Calculations on the CuMnAl2 (110) surface (space group P4/mmm) (8.0 Å slab) with GGA-PBEsol yield a work function of 4.65 eV. Calculations on a (111) film of FeNi3 (film thickness ~8 Å) with revPBE yield a near-Fermi-level density of states (DOS, window half-width ≈ 0.2 eV) of 0.799 states/eV per atom and a largest atomic spin magnetic moment of 2.934 μ_B.